- Al₂Na₂Sb₂O₇ in P3̄m1: DFT-HSE06 magnetic moment 0.0 μB/atom
- Y₂GeBr₂ in R3̄m: r2SCAN+D4 density-of-states mass of the electrons 2.98 mₑ, electrons' least distance to the next band, among the states near their edge 2.24 eV, electron mass in the lightest direction 0.26 mₑ, electrons' distance to the next band at their edge 2.49 eV, density-of-states mass of the holes 2.58 mₑ, holes' least distance to the next band, among the states near their edge 0.00 eV